Computed values

Q: What does r²SCAN give for the marcasite FeS2(100) surface (Pnnm, No. 58) (8.8 Å film)?
A: The surface energy is 2.05 J/m².

Task: estimate the PBEsol result for the rhombohedral ordered Mg0.2Cd0.8S(11-20) surface (R3m, No. 160) (8.2 Å film).
Answer: surface energy 0.46 J/m²

Task: estimate the r²SCAN result for the tetragonal TaSiP(100) surface (P4/nmm, No. 129) (8.5 Å film).
Answer: surface energy 2.14 J/m²

Q: What does r²SCAN give for the monoclinic ZnMoO4(110) surface (P2/c, No. 13) (10.8 Å film)?
A: The surface energy is 0.67 J/m².

Task: estimate the SOGGA result for the (110) surface of Pd2NiAu3Sn6 (C2/m) (8.1 Å film) (remark: doubtful: it includes the strain energy of another functional's geometry).
Answer: surface energy 1.08 J/m²

Task: estimate the r²SCAN result for the orthorhombic VNiSi(100) surface (Pnma, No. 62) (8.9 Å film) (remark: doubtful: it includes the strain energy of another functional's geometry).
Answer: surface energy 2.97 J/m²

Task: estimate the SOGGA result for the (110) surface of BaPdO3 (C2/m) (9.7 Å film) (remark: doubtful: it includes the strain energy of another functional's geometry).
Answer: surface energy 0.48 J/m²

Task: estimate the HSE06 result for the trigonal LaGa2Si2(10-11) surface (P-3m1, No. 164) (13.0 Å film) (remark: doubtful: it includes the strain energy of another functional's geometry).
Answer: surface energy 0.95 J/m²